Simulation summary

Crystal  Symmetry  Theory  Formation energy from the elements [eV/atom]
ZnGa2SnAs4  I-42m  r²SCAN+rVV10  -0.34